Simulation summary

[MACE-MPA-0 (machine-learned potential)] ScAl5N6 (space group P3m1), neutral Al vacancy (site 3 of 5), 48-atom cell, from the pure elements: E_f = 8.38 eV
[HSE06+D3(BJ)] Pt5S4Se5Te (space group No. 156), neutral antisite S on the Pt sublattice (SPt) (site 4 of 5), pure-element reservoirs, 45-atom supercell (remark: doubtful: it includes the strain energy of another functional's geometry): E_f = 2.55 eV
[PET-OMAD-S (machine-learned potential)] Hf2TaS4Se2 (space group No. 156), neutral antisite Se on the Ta sublattice (SeTa), pure-element reservoirs, 36-atom supercell (remark: doubtful: it includes the strain energy of another functional's geometry): E_f = 3.21 eV
[SCAN+rVV10] MgFe2 (space group No. 194), neutral vacancy on the Fe sublattice (VFe) (site 2 of 2), magnesium-rich, 36 atoms/cell (remark: doubtful: it includes the strain energy of another functional's geometry): E_f = 1.65 eV
[AM05] Ni4AuIn (space group F-43m), neutral In vacancy, 24-atom cell, from the pure elements (remark: not the ground state; doubtful: it includes the strain energy of another functional's geometry): E_f = 2.68 eV
[PBEsol] TaNbCN (space group No. 156), neutral vacancy on the Nb sublattice (VNb) (site 3 of 3), pure-element reservoirs, 48-atom supercell: E_f = 4.09 eV
[r²SCAN+SOC] PtAu7 (space group No. 225), neutral vacancy on the Pt sublattice (VPt), gold-rich, 32 atoms/cell (remark: doubtful: it includes the strain energy of another functional's geometry): E_f = 0.81 eV
[PBEsol] Mg2TeO5 (space group No. 15), neutral vacancy on the Te sublattice (VTe), pure-element reservoirs, 48-atom supercell: E_f = 13.48 eV